Calculated properties

Compound  Case  Method  Remark  ΔE_seg from a substitutional site in bulk NiSi2 (negative = attractive) [eV]
Co substituting for Ni at the Σ11 (113)[1-10] symmetric tilt grain boundary in fluorite NiSi2  substituting on the most open Ni site, one solute atom per 0.72 nm²  r2SCAN meta-GGA  not checked against measurements  0.36